Calculated properties

At the r²SCAN on r²SCAN+rVV10 geometries level, an unsupported (-111) nanosheet comprising 5 cationic layers of m-Hf0.5Zr0.5O2 (P21/c) (alternating Hf and Zr planes, -3% biaxial strain, clean surfaces) (remark: not checked against measurements) shows a surface energy (mean of both faces, relative to the equally strained crystal) of 1.08 J/m2, an energy relative to the bulk monoclinic (P21/c) phase without strain of 385.3 meV per cation, an energy of the equally strained crystal that it was cut from relative to the bulk monoclinic (P21/c) phase without strain of 106.8 meV per cation and a magnitude of the difference between its faces' vacuum levels of 0.08 eV.
At the r²SCAN+rVV10 level, an unsupported (110) nanosheet comprising 8 cationic layers of m-ZrO2 (P21/c) (H2O adsorbed on both faces, 3 per 39 Å² on each) (remark: this method missed its lab check) shows a surface energy (mean of both faces, relative to the crystal and free H2O at 0 K) of -0.27 J/m2 and an energy change from the bare film (per H2O taken up, negative if favorable) of -1.589 eV.
According to PBEsol on r²SCAN+rVV10 geometries, a freestanding HfO2 membrane with (011) faces and 12 cation layers, derived from the polar oIII polymorph (Pca2_1) (c-axis polarization, 1×2 surface periodicity, positive face gaining and negative face losing 1 O²⁻ per 74 Å²) (remark: not checked against measurements) has a surface energy (mean of both faces) of 1.61 J/m2, an energy relative to the bulk monoclinic (P21/c) phase of 371.8 meV per cation, an energy of the crystal that it was cut from relative to the bulk monoclinic (P21/c) phase of 60.0 meV per cation, an energy change from the bare film (per pair of charges put on the faces, negative if favorable) of -3.531 eV and a vacuum level at the polarization's positive face minus that at its negative face of -0.03 eV.
According to r²SCAN+rVV10, a free-standing (110) film of 7 cation layers cut from zinc blende (F-43m) GaN (hkl relative to a 4.5 Å × 4.5 Å × 4.5 Å cell, unpassivated) (remark: not checked against measurements) has a surface energy (mean of both faces) of 2.26 J/m2, an energy relative to the bulk wurtzite (P63mc) phase of 590.2 meV per cation, an energy of the crystal that it was cut from relative to the bulk wurtzite (P63mc) phase of 13.6 meV per cation and a magnitude of the difference between its faces' vacuum levels of 0.00 eV.
According to LDA on r²SCAN+rVV10 geometries, an unsupported (001) thin film of brookite-phase TiO2 with 6 cation layers (indexed using lattice parameters 9.2, 5.4 and 5.1 Å, applied biaxial strain of +2%, nothing adsorbed) (remark: not checked against measurements) has a surface energy (mean of both faces, relative to the equally strained crystal) of 1.22 J/m2 and a magnitude of the difference between its faces' vacuum levels of 0.00 eV.